Calculated properties

[r²SCAN+D3(BJ)-ATM] triclinic RuP4: ΔHf = -0.56 eV atom⁻¹
[PBEsol] InGa4P2As3 (R3m): ΔHf = -0.30 eV atom⁻¹
[r2SCAN] monoclinic InGaSSe2 (Cc, no. 9): ΔHf = -0.72 eV atom⁻¹
[r2SCAN] Pd4Au3Al (I4/mmm): ΔHf = -0.38 eV atom⁻¹
[r²SCAN+rVV10] monoclinic InBr3 (C2/m, no. 12): ΔHf = -1.24 eV atom⁻¹ [experiment: formation enthalpy = -428.9 kJ/mol (298 K)]
[mBEEF] tetragonal ZrPd2Zn3 (P4mm, no. 99) (remark: doubtful: it includes the strain energy of another functional's geometry): ΔHf = -0.46 eV atom⁻¹
[LDA] AlTlBi2 (I-42d): ΔHf = 0.11 eV atom⁻¹
[PET-OMat-S (machine-learned potential)] cubic Ba3Y (Fm-3m, no. 225): ΔHf = 0.22 eV atom⁻¹
[HSE06] orthorhombic CuNiCrS4 (I222, no. 23) (remark: doubtful: it includes the strain energy of another functional's geometry): ΔHf = -0.25 eV atom⁻¹
[WC] cubic NaLaAuP (F-43m, no. 216): ΔHf = -0.75 eV atom⁻¹
[vdW-DF2] monoclinic CaAgO2 (C2/m, no. 12) (remark: doubtful: this method may have relaxed the cell to another structure than the given one): ΔHf = -2.05 eV atom⁻¹
[mBEEF] trigonal Ba2SeH2 (P-3m1, no. 164): ΔHf = -1.30 eV atom⁻¹
[r2SCAN] tetragonal MgHgZn2Se4 (P-4m2, no. 115): ΔHf = -0.84 eV atom⁻¹
[r2SCAN] tetragonal KAuC2 (P4/mmm, no. 123): ΔHf = 0.07 eV atom⁻¹
[optB88-vdW] cubic NiAu2Zn (Fm-3m, no. 225): ΔHf = -0.11 eV atom⁻¹
[LDA] hexagonal NbIrZn (P-6m2, no. 187): ΔHf = -0.35 eV atom⁻¹